compound, symmetry, theory, remark, net magnetization [μ_B/atom]
ErH2(BH4), Pmmn, r²SCAN+rVV10, 4f moments left out, 0.00
Ga5As3P2, C2, HSE, -, 0.00